| Crystal | Symmetry | Theory | Mixing enthalpy with respect to Amm2 CdZn$_{3}$S$_{2}$Se$_{2}$ and Amm2 CdZn$_{3}$Te$_{2}$Se$_{2}$ [meV/atom] |
|---|---|---|---|
| CdZn3TeSSe2 | Amm2, No. 38 | vdW-DF3-opt1 | 52.88 |